Within DFT (PBEsol), the band of the O-H stretch of weakly hydrogen-bonded OH bonded to Si (one mode per cell) at the reacting site after the step O-H* + SiMe2(NMe2)2 → O-SiMe(NMe2)2* + CH4 on hydroxylated α-cristobalite SiO2(101) (single silanols, 4.9 OH/nm²) (1.6 nm² cell) (remark: such values missed their lab check in r2SCAN+rVV10; the product may have lower forms) is found to have a harmonic frequency of 3572 1/cm.